polar orthorhombic HfO$_2$ (space group 29) with cation-site Mn at 6.25% and compensating O vacancies on 3.12% of the O sublattice, stress-free, one Hf$_{30}$Mn$_2$O$_{62}$ SQS, monodomain, 1 = long axis, 3 = polarization direction with fluorite as the nonpolar reference by DFT-r2SCAN (remark: not checked against measurements) => second-order elastic constant C11 352 GPa, second-order elastic constant C22 379 GPa, second-order elastic constant C33 388 GPa, second-order elastic constant C23 127 GPa, second-order elastic constant C13 107 GPa, second-order elastic constant C12 134 GPa
polar orthorhombic (Pca21) ZrO2 with Sc on 3.12% of the cation sites and Cl on 1.56% of the anion sites, stress-free, one quasi-random Zr31ScO63Cl cell, single domain, axis 1 the long one and 3 along the polarization as counted from fluorite by DFT-r2SCAN (remark: not checked against measurements) => second-order elastic constant C11 340 GPa, second-order elastic constant C22 372 GPa, second-order elastic constant C33 363 GPa, second-order elastic constant C23 119 GPa, second-order elastic constant C13 92 GPa, second-order elastic constant C12 128 GPa
P6_3mc ZnO, film orientation (0001), biaxial strain +2%, domain state: single by DFT-PBEsol (remark: not checked against measurements) => second-order elastic constant C11 197 GPa, second-order elastic constant C12 113 GPa, second-order elastic constant C13 101 GPa, second-order elastic constant C33 179 GPa, second-order elastic constant C44 40 GPa
wurtzite ZnO with Li on 25% of the cation sites and In on 25% of the cation sites, stress-free, one quasi-random Zn24Li12In12O48 cell, single domain by DFT-HSE06 (remark: not checked against measurements) => second-order elastic constant C11 145 GPa, second-order elastic constant C12 79 GPa, second-order elastic constant C13 70 GPa, second-order elastic constant C33 107 GPa, second-order elastic constant C44 38 GPa